DFT results

| formula | symmetry | method | majority-minus-minority spin polarisation of the current [%] | min. plasma freq. over all directions [eV] | intraband plasma frequency maximised over crystal directions [eV] | ρλ product [10⁻¹⁶ Ω m²] | resistivity times electron mean free path along the axis where the product is smallest [10⁻¹⁶ Ω m²] | ρλ along the worst axis [10⁻¹⁶ Ω m²] |
|---|---|---|---|---|---|---|---|---|
| LaRh6AlGe3 | P-6m2, no. 187 | r2SCAN | 0.00 | 2.84 | 3.42 | 22.2 | 17.9 | 25.1 |
| Li2La3Al9 | Immm, no. 71 | r2SCAN | 0.00 | 2.51 | 3.27 | 27.8 | 21.5 | 38.3 |
| BaSr2Al5 | P63/mmc, no. 194 | r2SCAN | 0.00 | 2.48 | 3.04 | 29.6 | 28.3 | 32.6 |